Calculated properties

Calculations on the band of the N-C stretch of CH3 bonded to N (mixed with the rock of CH3 bonded to N; N-C stretch of CH2 bonded to C and N; the higher in wavenumber of 2 such; one mode per cell) at the reacting site after the step Hf(NEtMe)4 → Hf(NEtMe)3* + NEtMe* on clean p(2×2)-reconstructed Si(100) surface with asymmetric dimers (1.2 nm² cell) with r2SCAN+rVV10 (remark: the product may have lower forms) yield an average bond length for the stretching mode of 1.447 angstrom, a Cartesian interatomic force constant along the bond of 20.7 eV/Å² and an assigned motion's contribution to the vibrational band of 26 %. Calculations on the band of the Mo-O stretch of O bonded to Mo and Si (mixed with the Si-O stretch of O bonded to Mo and Si; one mode per cell) at the reacting site before the step O-MoCl4* + NH3 → O-MoCl3(NH2)* + HCl (earlier: MoCl5 binds at O-H and loses Cl as HCl) on α-cristobalite SiO2(101) surface with 4.9 single silanol groups per nm² (1.6 nm² cell) with r2SCAN+rVV10 yield an average bond length for the stretching mode of 1.791 angstrom, a Cartesian interatomic force constant along the bond of 28.7 eV/Å² and an assigned motion's contribution to the vibrational band of 54 %. With rev-vdW-DF2, we obtain for the band of the symmetric Mo-Cl stretch of Cl bonded to Mo (one mode per cell) at the reacting site before the step N-MoCl4* + NH3 → N-MoCl3(NH2)* + HCl (earlier: MoCl5 binds at N-H and loses Cl as HCl; one surface proton had also moved) on (0001)-oriented β-Si3N4 with 6.0 NH2 and 6.0 NH surface species per nm² (1.5 nm² cell) an average bond length for the stretching mode of 2.354 angstrom. Calculations on the band of the O-C stretch of CH3 bonded to O (mixed with the rock of CH3 bonded to O; the higher in wavenumber of 2 such; one mode per cell) at the reacting site after the step O-H* + Hf(OMe)4 → O-Hf(OMe)3* + MeOH on hydroxylated (0001) surface of α-Al2O3 at a bridging OH coverage of 15.3 nm⁻² (1.4 nm² cell) with r2SCAN+rVV10 (remark: the product may have lower forms) yield an average bond length for the stretching mode of 1.389 angstrom, a Cartesian interatomic force constant along the bond of 23.9 eV/Å² and an assigned motion's contribution to the vibrational band of 48 %. Calculations on the band of the C-H stretch of CH2 bonded to C and N (the higher in wavenumber of 2 such; one mode per cell) at the reacting site after the step O-H* + Hf(NEtMe)4 → O-Hf(NEtMe)3* + HNEtMe on OH/H-terminated Ge(100)-(2×1) (one of each per dimer, all OH on the same side of the dimer row) (1.3 nm² cell) with DFT-PBEsol (remark: the product may have lower forms) yield an average bond length for the stretching mode of 1.108 angstrom.